crystal, space group, case, method, remark, result
NaAlF4, Cmcm, "(110) surface, 3.5 Å film", r²SCAN, -, γ_surf 0.58 J/m2
RuAl2, I4/mmm, "Ru-site Hf (Hf_Ru), site fraction 1/9", TPSS, "doubtful: the moment doesn't fit the electron count, so bands are partly filled on this k-mesh", net magnetic moment of the simulation cell (spin only) 0.629 Bohr magnetons; maximum site-projected spin moment 0.199 Bohr magnetons
Y3Ag2Si4, C2/m, -, r2SCAN+SOC, -, DOS within ~0.4 eV of EF 0.343 states/eV per atom
InGaAl3N5, Cm, "N-site O (O_N) (next to 2 Al, 1 Ga and 1 In), site fraction 1/15", optPBE-vdW, doubtful: it includes the strain energy of another functional's geometry, energy of substitution -1.39 eV
Mg2GaAl2, P2/m, "(001) surface, film 6.9 angstroms in thickness", MS-B86bl, -, γ_surf 0.85 J/m2
Na2AuCoO4, Amm2, "(010) surface, film 3.6 angstroms in thickness", HSE06, not the ground state, maximum site-projected spin moment 1.734 Bohr magnetons
Na3MgHP2O8, P-1, "P-site Si (Si_P), site fraction 1/6", BEEF-vdW, doubtful: it includes the strain energy of another functional's geometry, energy of substitution 1.36 eV
Ni3Cu3Al2, P3m1, -, revTPSS, doubtful: it includes the strain energy of another functional's geometry, E_form -0.03 eV atom⁻¹